Simulation summary

At the r2SCAN with HSE06 band edges level, a promethium-for-calcium substitution in monoclinic Ga2CaO4 (site 4e, (x, y, z) = (0.46, 0.24, 0.15), μ limit with the lowest defect E_form) (remark: further charges may be stable) shows a midgap formation energy of -0.73 eV.